Calculated properties

Within CCSD(T)//ωB97X-D3(BJ), the gas-phase dissociative electron attachment e⁻ + SiH(OMe)3 → Si(OMe)3 + H⁻ (remark: not checked against measurements) is found to have a thermochemical threshold energy at 0 K of 3.43 eV.

Within CCSD(T)//ωB97X-D3(BJ), F-atom loss on electron ionization of gaseous CH₂=CF (products: CH₂C⁺ + F + 2 e⁻) (parent molecule: 1-fluorovinyl radical) (remark: not checked against measurements) is found to have a thermochemical threshold energy at 0 K of 15.15 eV.

Within B2GP-PLYP-D3(BJ)//ωB97X-D3(BJ), the gas-phase dissociative electron attachment e⁻ + IrCp(CO)(CNMe) → Ir(CO)(CNMe)⁻ + Cp (CNMe: methyl isocyanide) (remark: not checked against measurements) is found to have a thermochemical threshold energy at 0 K of 2.32 eV.

Within PBE0-D3(BJ)//ωB97X-D3(BJ), the gas-phase dissociative electron attachment e⁻ + ZnEt(tBu) → ZnEt⁻ + tBu (remark: not checked against measurements) is found to have a thermochemical threshold energy at 0 K of 1.59 eV.

Within r2SCAN-D4//ωB97X-D3(BJ), the gas-phase dissociative electron attachment e⁻ + AlMe3(NMe3) → AlMe2(NMe3)⁻ + CH3 (remark: not checked against measurements) is found to have a thermochemical threshold energy at 0 K of 3.40 eV.

Within r2SCAN-D4//ωB97X-D3(BJ), the gas-phase dissociative electron attachment e⁻ + Mo(allyl)(CO)2 → Mo(CO)2 + allyl⁻ (remark: not checked against measurements; a ground state's spin is unsure) is found to have a thermochemical threshold energy at 0 K of 2.47 eV.

the gas-phase ion-pair formation e⁻ + As(NMe2)2 → As(NMe2)⁺ + NMe2⁻ + e⁻ was studied in r2SCAN-D4//ωB97X-D3(BJ) (remark: not checked against measurements), where its thermochemical threshold energy at 0 K equals 8.63 eV.

the gas-phase dissociative ionization e⁻ + HfOCl → HfO + Cl⁺ + 2 e⁻ was studied in B2GP-PLYP-D3(BJ)//ωB97X-D3(BJ) (remark: not checked against measurements), where its thermochemical threshold energy at 0 K equals 17.15 eV.

Within ωB97M-V//ωB97X-D3(BJ), the BH⁺ + H₂O + 2e⁻ channel in electron ionization of gas-phase BH(OH₂) (remark: not checked against measurements; a structure keeps a stray imaginary mode; the neutral has a lower form) is found to have a thermochemical threshold energy at 0 K of 10.08 eV.

the gas-phase dissociative ionization e⁻ + SbH2Ph → SbH2⁺ + Ph + 2 e⁻ was studied in ωB97M-V//ωB97X-D3(BJ) (remark: not checked against measurements), where its thermochemical threshold energy at 0 K equals 11.44 eV.

Within CCSD(T)//ωB97X-D3(BJ), the gas-phase dissociative electron attachment e⁻ + SiCl(NHMe) → SiCl⁻ + NHMe (remark: not checked against measurements) is found to have a thermochemical threshold energy at 0 K of 3.08 eV.

Within r2SCAN-D4//ωB97X-D3(BJ), the gas-phase dissociative electron attachment e⁻ + Mg(vinyl)Cl → Mg(vinyl)⁻ + Cl (remark: not checked against measurements) is found to have a thermochemical threshold energy at 0 K of 3.96 eV.

Within ωB97M-V//ωB97X-D3(BJ), the gas-phase dissociative electron attachment e⁻ + 1-C4F8 → CF2CFCF2 + CF3⁻ (parent molecule: octafluoro-1-butene) (remark: not checked against measurements) is found to have a thermochemical threshold energy at 0 K of 1.90 eV.

the gas-phase ion-pair formation e⁻ + InH2(NHtBu) → InH(NHtBu)⁺ + H⁻ + e⁻ was studied in ωB97M-V//ωB97X-D3(BJ) (remark: not checked against measurements), where its thermochemical threshold energy at 0 K equals 8.50 eV.

Within r2SCAN-D4//ωB97X-D3(BJ), the gas-phase dissociative electron attachment e⁻ + Se(CF3)Cl → SeCl⁻ + CF3 (remark: not checked against measurements) is found to have a thermochemical threshold energy at 0 K of 0.03 eV.

Within B2GP-PLYP-D3(BJ)//ωB97X-D3(BJ), the gas-phase dissociative electron attachment e⁻ + Se(CF3) → Se + CF3⁻ (remark: not checked against measurements) is found to have a thermochemical threshold energy at 0 K of 0.87 eV.

e + ReCl₃ → Cl + ReCl₂+ + 2e (dissociative ionization, gas phase) was studied in r2SCAN-D4//ωB97X-D3(BJ) (remark: not checked against measurements), where its thermochemical threshold energy at 0 K equals 12.17 eV.

the gas-phase dissociative ionization e⁻ + GaEt → Ga + C2H5⁺ + 2 e⁻ was studied in PBE0-D3(BJ)//ωB97X-D3(BJ) (remark: not checked against measurements), where its thermochemical threshold energy at 0 K equals 10.49 eV.

electron ionization of gaseous HfCl₂(NH₂) with neutral loss of HfCl₂ to leave NH₂⁺ and 2 free electrons was studied in PBE0-D3(BJ)//ωB97X-D3(BJ) (remark: not checked against measurements), where its thermochemical threshold energy at 0 K equals 15.66 eV.

the loss of Cl⁻ from AlCl₂(OSiH₃) on gas-phase electron attachment to leave neutral AlCl(OSiH₃) was studied in r2SCAN-D4//ωB97X-D3(BJ) (remark: not checked against measurements), where its thermochemical threshold energy at 0 K equals 1.35 eV.

Within CCSD(T)//ωB97X-D3(BJ), the gas-phase dissociative electron attachment e⁻ + PbF2 → PbF + F⁻ (remark: not checked against measurements) is found to have a thermochemical threshold energy at 0 K of 1.13 eV.

Within ωB97M-V//ωB97X-D3(BJ), the gas-phase dissociative ionization e⁻ + SeMe(SiH3) → Se(SiH3)⁺ + CH3 + 2 e⁻ (remark: not checked against measurements) is found to have a thermochemical threshold energy at 0 K of 11.70 eV.

the gas-phase dissociative ionization e⁻ + AlMe2(NEt2) → AlMe(NEt2)⁺ + CH3 + 2 e⁻ was studied in r2SCAN-D4//ωB97X-D3(BJ) (remark: not checked against measurements), where its thermochemical threshold energy at 0 K equals 9.09 eV.

the gas-phase dissociative ionization e⁻ + [ZnCl2]2 → ZnCl2⁺ + ZnCl2 + 2 e⁻ was studied in B2GP-PLYP-D3(BJ)//ωB97X-D3(BJ) (remark: not checked against measurements), where its thermochemical threshold energy at 0 K equals 12.63 eV.

the gas-phase DEA reaction RuCl₃ + e⁻ → RuCl₂⁻ + Cl was studied in B2GP-PLYP-D3(BJ)//ωB97X-D3(BJ) (remark: not checked against measurements), where its thermochemical threshold energy at 0 K equals -0.26 eV.

Within PBE0-D3(BJ)//ωB97X-D3(BJ), the gas-phase dissociative ionization e⁻ + Rh(allyl)(CO)2 → Rh(allyl)(CO)⁺ + CO + 2 e⁻ (remark: not checked against measurements) is found to have a thermochemical threshold energy at 0 K of 9.40 eV.

Within r2SCAN-D4//ωB97X-D3(BJ), the gas-phase dissociative electron attachment e⁻ + IrClBr3 → IrClBr2⁻ + Br (remark: not checked against measurements; a ground state's spin is unsure) is found to have a thermochemical threshold energy at 0 K of -1.09 eV.

the gas-phase DEA reaction TaBr₅ + e⁻ → TaBr₄⁻ + Br was studied in PBE0-D3(BJ)//ωB97X-D3(BJ) (remark: not checked against measurements), where its thermochemical threshold energy at 0 K equals 0.82 eV.

the gas-phase dissociative electron attachment e⁻ + LaCl2(SMe) → LaCl2⁻ + SMe was studied in CCSD(T)//ωB97X-D3(BJ) (remark: not checked against measurements), where its thermochemical threshold energy at 0 K equals 2.28 eV.

Within ωB97M-V//ωB97X-D3(BJ), F⁺ fragment ion production via e⁻ + RuF₅ → RuF₄ + F⁺ + 2e⁻ in the gas phase (remark: not checked against measurements) is found to have a thermochemical threshold energy at 0 K of 19.91 eV.

Within B2GP-PLYP-D3(BJ)//ωB97X-D3(BJ), formation of rearranged O₂CH⁺ from Sr(O₂CH) by electron impact in the gas phase (other products: Sr + 2e⁻) (remark: not checked against measurements) is found to have a thermochemical threshold energy at 0 K of 12.21 eV.

Within r2SCAN-D4//ωB97X-D3(BJ), AsH⁻ formation through loss of neutral OH in DEA to gaseous AsH(OH) (remark: not checked against measurements) is found to have a thermochemical threshold energy at 0 K of 2.18 eV.